{"formula": "Sn3Ge", "sg": "I-42d", "xc": "LAK", "density of states within about 0.2 eV of the Fermi level [states/eV per atom]": 0.475}
{"formula": "Ga2PAs", "sg": "Cm", "case": "+3% biaxial strain in the (010) plane, other dimensions held", "xc": "DFT (r2SCAN)", "mean distance to the nearest neighbour [Å]": 2.430, "shortest distance from As to its first shell of neighbours [Å]": 2.470, "longest distance from As to its first shell of neighbours [Å]": 2.518}
{"formula": "Zr3CO", "sg": "R-3", "xc": "SevenNet-0 (machine-learned potential)", "remark": "without LO-TO splitting", "top optical phonon [cm-1]": 537}
{"formula": "AgCd2AlSe4", "sg": "I-42m", "xc": "DFT (PBEsol)", "remark": "doubtful", "static permittivity": 10.7}
{"formula": "Hf7W6O30", "sg": "P3", "xc": "DFT (r2SCAN)", "density of states within about 0.4 eV of the Fermi level [states/eV per atom]": 0.182}
{"formula": "Ca6TaSO7", "sg": "F-43m", "xc": "LAK", "remark": "doubtful: it includes the strain energy of another functional's geometry", "energy of formation [eV/atom]": -2.95}
{"formula": "In3Ga3AsN5", "sg": "Pm", "xc": "hybrid DFT (HSE06)", "mean electron mass [m_e]": 0.11}
{"formula": "In3AsSb2", "sg": "Cm", "case": "-0.8% [010] uniaxial strain", "xc": "DFT (PBEsol)", "density of states within about 0.2 eV of the Fermi level [states/eV per atom]": 0.404}
{"formula": "BaPbAg2Te2F2", "sg": "P4mm", "xc": "hybrid DFT (HSE06)", "calculated band gap [eV]": 1.82}
{"formula": "VSi2C3", "sg": "Cmc21", "case": "Cmc21 order with 44% unlike pairs", "xc": "PBEsol+DMFT", "largest lasting moment of a d shell in the paramagnet [μB]": 0.508, "largest instantaneous moment of a d shell [μB]": 1.778, "mass enhancement of the quasiparticles": 1.451}
{"formula": "Hf3PtSe8", "sg": "P1", "case": "-3% biaxial strain in the (001) plane", "xc": "M06-SX", "calculated smallest direct gap [eV]": 1.240}
{"formula": "In3GaS4", "sg": "Cm", "case": "+2% biaxial strain in the (100) plane", "xc": "PET-OMat-S+D3(BJ) (machine-learned potential)", "volume [Å³/atom]": 25.7}
{"formula": "Mn3Ni7", "sg": "C2/m", "xc": "MEAM (force field)", "remark": "not the ground state", "bulk modulus [GPa]": 173}
{"formula": "Ni3Al", "sg": "Cmmm", "xc": "PET-OMat-S (machine-learned potential)", "volume [Å³/atom]": 11.3}
{"formula": "Ti2ZrRuN4", "sg": "P-6m2", "xc": "HSE03", "calculated band gap [eV]": 0.00}
{"formula": "CuGa2Te4", "sg": "Ama2", "xc": "DFT-LDA", "remark": "doubtful: it includes the strain energy of another functional's geometry", "energy relative to the I-42m order [meV/atom]": -1.063}